PET-OMat-S (machine-learned potential) gives AgCo₃ in P6₃/mmc, hexagonal a G_H of 35.95 GPa, a polycrystalline Young's modulus (Hill) of 99.66 GPa, a C11 of 169.0 GPa, a C12 of 138.7 GPa, a C13 of 106.3 GPa and a C33 of 285.8 GPa. GFN1-xTB (tight binding) predicts that SSe₃WZr in P-3m1, trigonal ((2,2) superlattice) (remark: doubtful: it relaxed to a cell whose proportions differ from the given one's by over 8%) has a DOS within ~0.4 eV of E_F of 0.372 states/eV per atom. DFT (LDA) predicts that AlCd₂Cu₂InMn₂ in P4mm, tetragonal ((2,2) superlattice) (remark: doubtful: differences from other cells or methods may come from unequal k-meshes, smearings or other settings) has a spin polarisation near the Fermi level of -21.34 % and a largest local spin magnetic moment μ_spin of 2.930 μB. DFT-HSE06 gives a free-standing 2D crystal of SeTeW (double layer, interlayer rotation 180°, Te at the W top site) (remark: doubtful) an ionization potential of 5.67 eV.